DFT results

rev-vdW-DF2//r2SCAN+rVV10 gives the etch step (*O)2SiF2 + HF(g) + NH3(g) → (*O)SiF3 + *OH + NH3(g) (HF breaking the Si-O back bond, with NH3 as the proton's relay) on amorphous SiO2 with an OH coverage of 4.1 nm⁻² (site with one Si atom initially bonded to two F (1.58, 1.58 Å) and two O (1.59, 1.61 Å), 1.45 nm² surface cell) (remark: r2SCAN+rVV10 missed its lab check on barriers; a barrierless path may exist; a higher saddle may lie on the way; one patch of a glass that a learned potential made; one site of one small amorphous model; the reference surface relaxed to a lower form; the saddle covers only a later part of the step; the surface is metastable, as it has a lower form) an activation barrier from the start of the path of 0.78 eV and a saddle-point energy relative to the separated reactants of -1.04 eV.